Calculated properties

compound	theory	specific interface energy γi [J m-2]
Na on AlGaSb2(110)	DFT (r2SCAN)	-1.01
NiSi2 on InP(001)	DFT (r2SCAN)	0.992
V on BAs(110)	DFT (r2SCAN)	0.739
Re on GaSb(001)	DFT (r2SCAN)	1.61
TiGe2 on In2AsP(001)	DFT (r2SCAN)	0.922
WSi2 on Ge(001)	DFT (r2SCAN)	2.22
La5Si3 on SiGe(100)	DFT (r2SCAN)	-0.188
Ni3Ge on Si(111)	DFT (r2SCAN)	-0.282
Sr on InP(110)	DFT (r2SCAN)	-2.64
Sm on CdTe(001)	DFT (r2SCAN)	-2.06
Rh on Si(111)	DFT (r2SCAN)	-5.01
TaSi2 on InAlAs2(110)	DFT (r2SCAN)	1.69
Pt on Si(110)	DFT (r2SCAN)	-4.36
Tm on AlGaSb2(110)	DFT (r2SCAN)	-1.98
Rh on BeTe(001)	DFT (r2SCAN)	0.349
IrO2 on InGaAs2(110)	DFT (r2SCAN)	-1.50
Pd2Si on CdSe(10-10)	DFT (r2SCAN)	0.998